DFT results

Q: What does RPBE ΔSCF on r2SCAN+rVV10 geometries give for a surface Mo atom (bonded to 10 Mo, and to C and Ga of the adsorbate; 0.1 Å above the adsorbate-free surface's top heavy atom; one of 2 alike) beside the adsorbed product of the step GaMe3 → GaMe2* + Me* on bare Mo(110) (coverage 0.89 per nm²) (remark: its lab check passed, but had no case like this; the product may have lower forms)?
A: The core-level Mo 3d5/2 binding energy (from the Fermi level, calibrated to one measured line) is 227.78 eV and the core-level Mo 3d5/2 binding-energy shift (relative to the substrate's own line) is -0.12 eV.